Within r2SCAN+rVV10, the etch step *La + *OH + HF(g) → *La-F + H2O(g) (HF turning OH into H2O) on hydroxylated hexagonal La2O3(0001), with 10.0 OH per nm² (1.20 nm² surface cell) (remark: the saddle covers only a later part of the step; the surface has many forms, and lower ones may exist; the surface is metastable, as it has a lower form; charges from the smooth valence density) is found to have a Bader charge of the reacting O atom at the transition state of -1.37 e, a Bader charge of the reacting F atom at the transition state of -0.83 e and a Bader charge of the reacting H atom at the transition state of 0.68 e.

Within r2SCAN+rVV10, the reaction O-H* + O-ZnCl* → (O)2Zn* + HCl (later ligand exchange; following O-H* + ZnCl2 → O-ZnCl* + HCl; the grafted Zn is bonded to one O and one OH of the surface) on hydroxylated wurtzite-phase ZnO(0001) surface, with 5.6 bridging OH per nm² (1.08 nm² supercell) (remark: the polar slab has an unscreened field; the saddle may be that of another motion; charges from the smooth valence density) is found to have a Bader charge of the reacting O atom at the transition state of -1.15 e, a Bader charge of the reacting H atom at the transition state of 0.32 e and a Bader charge of the reacting Cl atom at the transition state of -0.29 e.

The reaction SiH(NMe2)3 → SiH(NMe2)2* + NMe2* (dissociative adsorption) on bare α-Al2O3(0001) (1.37 nm² supercell) was studied in r2SCAN+rVV10 (remark: charges from the smooth valence density), where its Bader charge of the reacting O atom at the transition state equals -1.61 e, its Bader charge of the reacting Al atom at the transition state equals 2.46 e, its Bader charge of the reacting Si atom at the transition state equals 2.88 e and its Bader charge of the reacting N atom at the transition state equals -1.55 e.

Within r2SCAN+rVV10, the reaction TiCl4 → TiCl3* + Cl* (dissociative adsorption) on m-HfO2(-111) surface, adsorbate-free (1.31 nm² supercell) (remark: charges from the smooth valence density) is found to have a Bader charge of the reacting O atom at the transition state of -1.34 e, a Bader charge of the reacting Hf atom at the transition state of 2.65 e, a Bader charge of the reacting Ti atom at the transition state of 2.13 e and a Bader charge of the reacting Cl atom at the transition state of -0.69 e.